{"formula": "(101) face of low cristobalite (SiO2) bearing 4.9 Cl atoms per nm²", "case": "etch step (*O)2SiCl2 + HCl(g) + H2O(g) → (*O)SiCl3 + *OH + H2O(g) (HCl breaking the Si-O back bond, with H2O as the proton's relay; once the site has reacted with 1 HCl), lateral cell size: 1.63 nm²", "xc": "HSE06-D3(BJ)//r²SCAN+rVV10 with a CCSD(T) cluster correction", "remark": "r2SCAN+rVV10 missed its lab check on barriers", "activation barrier relative to the adsorbed reactants [eV]": 1.84, "transition-state energy relative to the separated reactants [eV]": 1.33, "backward activation energy Ea,b (adsorbed products as reference) [eV]": 0.90, "overall Ea (max. rise from any state to a later one, incl. desorption) [eV]": 1.84}